Calculated properties

## InGa5AsSb5 (P3m1), Sb_Ga⁰ (site 5 of 5), 36-atom supercell
LDA results
remark: doubtful
net spin moment of the cell: 0.438 μB
largest spin moment on one atom: 0.098 μB

## Ca4TiN4 (P-1), Bi substituting for Ti, 1 in 4
optB88-vdW results
net spin moment of the cell: 1 μB
largest spin moment on one atom: 0.355 μB